Task: estimate the HISS result for Ti5Ru [Cmmm, no. 65].
Answer: average DOS within approximately ±0.2 eV of the Fermi level 0.664 states/eV per atom